Calculated properties

Within r2SCAN meta-GGA, the (11-20) surface of Hf2ZrNbN4 in R-3m (7.9 Å film) is found to have a vacuum work function of 3.4 eV.
a tetragonal Nb-Ni-Al compound NbNi4Al5(110) slab in P4/mmm, No. 123 (film 8.1 angstroms in thickness) was studied in r2SCAN meta-GGA, where its surface energy γ equals 1.9 J/m².
a tetragonal Rh-Pt compound Rh2Pt(100) slab in I4/mmm, No. 139 (film 8.1 angstroms in thickness) was studied in DFT (PBEsol), where its computed energy band gap equals 0.0 eV.
Within r2SCAN meta-GGA, Ga-site Pb (PbGa) in trigonal SrIrGaO6 (strontium iridium gallium oxide) in P312, No. 149 (1 out of 6) is found to have a substitutional energy of 2.3 eV.
A neutral O vacancy (site 2 of 5) in Fe2B2O5 in P-1 (36-atom cell, from the pure elements) was studied in DFT-LDA (remark: doubtful: it includes the strain energy of another functional's geometry), where its ΔE_f equals 6.2 eV.
Within r2SCAN meta-GGA, Sn-site As (AsSn) in tetragonal Ta-Sn compound Ta3Sn in P4/mmm, No. 123 (1 out of 8) is found to have a length of lattice vector a of 4.417 angstrom, a unit cell dimension c of 3.765 angstrom, a doped-site bond distance d_avg, averaged over the 12 nearest neighbours of 2.937 angstrom and a per-atom volume change ΔV/V_0 of -0.895 %.
Al substituting for Zn in ZnAs2 in P43212 (1 in 16) was studied in HSE06 hybrid DFT, where its substitutional energy equals 0.6 eV.
Within WC, Al-site Pb (PbAl) (12-fold site) in tetragonal Ti-Co-Al compound Ti2Co3Al3 in P4mm, No. 99 (1 out of 12) is found to have a near-Fermi-level density of states (DOS, window half-width ≈ 0.4 eV) of 0.659 states/eV per atom.